Calculated properties

Calculations on ZrAu2Al (space group P63/mmc) with DFT (r2SCAN) yield an average DOS within approximately ±0.2 eV of the Fermi level of 0.503 states/eV per atom. With MVS, we obtain for a thin (10$\bar{1}$0)-oriented layer of Ni$_{2}$InGa$_{2}$ (about 11 Å thick (on the ordered crystal's own axes)) an average DOS within approximately ±0.2 eV of the Fermi level of 0.433 states/eV per atom. With SOGGA, we obtain for the (110) surface of LaAuCuGa2 (space group P4/nmm) (6.5 Å film) an average DOS within approximately ±0.2 eV of the Fermi level of 0.868 states/eV per atom. With hybrid DFT (HSE06), we obtain for a thin (010)-oriented layer of FeCoSi (about 7 Å thick, with Hf for the outermost Co) an average DOS within approximately ±0.2 eV of the Fermi level of 0.400 states/eV per atom, a degree of spin polarisation around E$_{F}$ of -9.45 % and a maximum spin magnetic moment on a single atom of 2.971 μB. Calculations on a 2D slab of WVS4 (space group Cm) (2-layer slab) with DFT-LDA yield an average DOS within approximately ±0.2 eV of the Fermi level of 0.498 states/eV per atom. With hybrid DFT (HSE06), we obtain for the (0001) surface of Sc$_{3}$S$_{2}$ (space group R$\bar{3}$c) (11.7 Å film) an average DOS within approximately ±0.2 eV of the Fermi level of 0.722 states/eV per atom. With DFT (r2SCAN), we obtain for the (101) surface of Ta2Nb2Ru (space group I4/mmm) (9.4 Å film) an average DOS within approximately ±0.2 eV of the Fermi level of 0.666 states/eV per atom. With HISS, we obtain for Sc$_{2}$Pd$_{2}$Ga (space group Immm) an average DOS within approximately ±0.2 eV of the Fermi level of 0.425 states/eV per atom.